Relaxed structures from a DFT study of N on O's site next to Ti on Hf's site in HfO2 (P21/c); on the O site with 3 Hf at a mean 2.08 Å

They can include metastable forms, forms that only their symmetry keeps from distorting, and reference structures, such as a clean host or a free molecule. Many lattices were held, and may come from another functional. Learned potentials proposed many of the starting structures, and made any amorphous part.

A supercell with the defect (47 Hf, 1 N, 95 O and 1 Ti atoms, net moment 1 μB), relaxed in HSE06:
144
Lattice="-4.2489 10.3633 -5.2169 4.2489 10.3633 5.2169 11.0918 -5.1816 -5.2374" pbc="T T T"
Hf 7.709 5.37 -8.905
O 6.161 6.518 -7.954
O 6.642 3.84 -7.722
O 6.653 9.027 -7.731
O 8.503 11.214 -7.079
O 8.482 0.867 -7.043
O 8.441 6.019 -7.008
O 3.366 6.053 -7.039
Hf 5.076 10.148 -6.759
Hf 5.077 4.965 -6.749
Hf 7.311 2.373 -6.311
Hf 2.19 7.557 -6.31
Hf 7.299 7.556 -6.308
O 9.036 3.457 -6.051
O 9.03 -1.723 -6.035
O 3.902 3.468 -6.017
O -1.203 8.639 -6.025
O 3.907 8.644 -6.032
O 9.02 8.644 -6.037
O 10.86 1.246 -5.352
O 10.85 6.44 -5.359
O 5.747 11.62 -5.356
O 10.855 11.605 -5.356
O 10.887 -3.924 -5.337
O 5.742 1.257 -5.341
O 0.623 6.442 -5.337
O 5.734 6.436 -5.341
O 0.607 11.627 -5.333
O 6.216 3.924 -5.111
O 1.102 9.114 -5.111
O 6.211 9.108 -5.116
O 8.056 12.065 -4.452
O 8.054 1.72 -4.434
O 2.935 6.897 -4.428
O 8.042 6.91 -4.423
N -2.067 12.125 -4.351
O 2.943 12.078 -4.433
Hf 9.765 -2.377 -4.152
Hf 9.768 2.813 -4.158
Hf 9.763 7.988 -4.151
Hf 4.653 13.171 -4.154
Hf 9.759 13.162 -4.156
Hf 4.649 2.809 -4.138
Hf -0.461 7.994 -4.142
Hf 4.64 7.999 -4.14
Ti -0.486 13.25 -4.145
Hf 6.872 0.22 -3.7
Hf 11.984 0.21 -3.724
Hf 1.759 5.398 -3.695
Hf 6.87 5.402 -3.701
Hf 11.992 5.4 -3.716
Hf 1.727 10.617 -3.703
Hf 6.871 10.577 -3.704
Hf 11.988 10.579 -3.71
Hf 6.871 15.757 -3.706
O 8.592 -0.871 -3.426
O 3.467 4.298 -3.399
O 8.592 4.313 -3.43
O -1.639 9.517 -3.431
O 3.46 9.496 -3.419
O 8.59 9.49 -3.419
O 3.482 14.675 -3.419
O 8.588 14.664 -3.423
O 10.436 1.327 -2.752
O 5.303 1.337 -2.728
O 0.194 6.524 -2.726
O 5.309 6.524 -2.73
O 10.427 6.514 -2.743
O 5.309 11.699 -2.739
O 10.425 11.697 -2.739
O 0.196 11.762 -2.746
O 5.309 16.881 -2.733
O 5.786 -1.333 -2.505
O 10.898 3.839 -2.516
O 0.674 3.857 -2.5
O 5.783 3.854 -2.497
O 0.659 9.044 -2.503
O 5.779 9.034 -2.503
O 10.9 9.028 -2.512
O 0.674 14.232 -2.502
O 5.788 14.21 -2.507
O 2.5 0.87 -1.783
O 7.613 0.877 -1.822
O 2.502 6.056 -1.815
O 7.619 6.056 -1.819
O 12.737 6.054 -1.828
O 2.492 11.239 -1.817
O 7.621 11.244 -1.826
O 2.498 16.412 -1.811
Hf 4.227 -0.211 -1.52
Hf -0.894 4.962 -1.532
Hf 4.226 4.969 -1.521
Hf 9.332 4.959 -1.541
Hf 4.205 10.149 -1.543
Hf 9.334 10.148 -1.539
Hf -0.899 10.17 -1.538
Hf -0.873 15.31 -1.524
Hf 4.218 15.327 -1.535
Hf 1.358 2.391 -1.091
Hf 6.416 2.378 -1.073
Hf 11.566 2.362 -1.114
Hf 1.325 7.561 -1.092
Hf 6.443 7.558 -1.089
Hf 11.554 7.554 -1.099
Hf 1.316 12.745 -1.108
Hf 6.437 12.737 -1.092
Hf 1.33 17.914 -1.087
O 3.078 3.474 -0.767
O 8.149 3.469 -0.81
O 13.275 3.456 -0.827
O 3.04 8.645 -0.802
O 8.155 8.65 -0.809
O 3.044 13.824 -0.813
O 4.881 6.437 -0.119
O 9.99 6.435 -0.13
O 4.873 11.619 -0.126
O 0.255 3.913 0.118
O 5.341 3.912 0.126
O 10.473 3.919 0.093
O 0.244 9.107 0.111
O 5.349 9.109 0.112
O 10.468 9.105 0.1
O 0.239 14.286 0.112
O 5.35 14.289 0.105
O 0.231 19.461 0.117
O 2.084 6.874 0.787
O 7.183 6.903 0.795
O 12.303 6.893 0.78
O 2.069 12.08 0.791
O 7.179 12.08 0.798
O 2.065 17.272 0.805
Hf 3.789 7.987 1.079
Hf 8.895 7.992 1.075
Hf 3.783 13.166 1.07
Hf 6.002 5.384 1.518
Hf 6.006 10.575 1.521
O 2.634 4.212 1.768
O 2.614 9.486 1.811
O 7.724 9.498 1.805
O 2.613 14.673 1.803
O 4.435 6.512 2.487
O 4.446 11.698 2.49
O 4.923 9.027 2.723
Hf 3.362 10.15 3.692
